{"formula": "N vacancy near the interface of Si₃N₄ on the polar faces of Al₀.₂₅Ga₀.₇₅N", "case": "3.4 Å into the amorphous Si3N4 from interface 1, the metal face, (0001), of Al0.25Ga0.75N against Si3N4, at a site bonded to 3 Si", "xc": "r2SCAN", "remark": "one site in one model; includes a wider rearrangement of the stack; the same calculation in HSE06 missed its lab check", "defect transition level (+1/0) above EV of Al₀.₂₅Ga₀.₇₅N [eV]": 2.27, "defect transition level (0/-1) above EV of Al₀.₂₅Ga₀.₇₅N [eV]": 2.47}
{"formula": "an N vacancy near the interface of Al2O3 on Al0.25Ga0.75N(0001)", "case": "1.5 Å into the Al0.25Ga0.75N from interface 1, the Ga face, (0001), of Al0.25Ga0.75N against Al2O3, at a site bonded to 1 Al + 3 Ga", "xc": "HSE06", "remark": "one site in one model; the defect moves or rebonds away from this site; not converged with the cell's size; this method missed its lab check", "defect transition level (+3/+1) above EV of Al₀.₂₅Ga₀.₇₅N [eV]": 1.62, "energy from the +3/+1 defect transition level up to the Al₀.₂₅Ga₀.₇₅N CBM [eV]": 2.10, "thermodynamic transition level ε(+3/+1) relative to the valence band maximum of amorphous Al₂O₃ [eV]": 1.84, "E_CBM(a-Al₂O₃) − ε(+3/+1) [eV]": 3.60}
{"formula": "H_i near the SiO₂/Al₀.₂₅Ga₀.₇₅N interfaces (polar faces of Al₀.₂₅Ga₀.₇₅N)", "case": "4.8 Å into the Al0.25Ga0.75N from interface 2, the N face, (000-1), of Al0.25Ga0.75N against SiO2, bonded to 1 N at charge +1, bonded to 2 Al + 1 Ga at charge -1", "xc": "HSE06", "remark": "one site in one model; a metastable level; this method missed its lab check", "defect transition level (0/-1) above EV of Al₀.₂₅Ga₀.₇₅N [eV]": 1.90, "energy from the 0/-1 defect transition level up to the Al₀.₂₅Ga₀.₇₅N CBM [eV]": 1.82, "thermodynamic transition level ε(0/-1) relative to the valence band maximum of amorphous SiO₂ [eV]": 2.84, "E_CBM(a-SiO₂) − ε(0/-1) [eV]": 4.63}
{"formula": "N vacancy near the pseudomorphic Al₀.₂₅Ga₀.₇₅N/GaN(0001) interface", "case": "in GaN, 0.9 Å from interface 2 (GaN (000-1), N face, against Al₀.₂₅Ga₀.₇₅N), 1 Al + 3 Ga neighbours", "xc": "HSE06", "remark": "one site in one model; a metastable level; this method missed its lab check", "defect transition level (+2/+1) above EV of Al₀.₂₅Ga₀.₇₅N [eV]": 0.64, "energy from the +2/+1 defect transition level up to the Al₀.₂₅Ga₀.₇₅N CBM [eV]": 3.08}